Computed values

Fe4 Si3 Ti1 (P4/mmm), germanium-for-silicon substitution (GeSi) (site 3 of 3), 1 out of 12 / DFT-r2SCAN / lattice constant a 3.936 Å / lattice constant c 5.562 Å / mean distance from the doped site to its 8 nearest neighbours 2.402 Å / change in volume per atom 0.792 %
Br1 Te2 Th1 Tl1 (P2₁/m), (001)-oriented surface, 9.1 Å thick film / DFT-PBEsol / surface energy 0.11 J/m2
F6 Ir1 Zn1 (R3̄), iron-for-iridium substitution (FeIr), 1 out of 4 / r2SCAN+rVV10 (remark: doubtful: it includes the strain energy of another functional's geometry) / substitution energy -3.41 eV
Fe6CoSi (P4/mmm), neutral Fe-on-Co antisite, 32-atom cell / r2SCAN+rVV10 / density of states within about 0.4 eV of the Fermi level 0.566 states/eV per atom / spin polarisation near the Fermi level -38.43 % / net spin moment of the cell 68.75 μB / largest spin moment on one atom 2.810 μB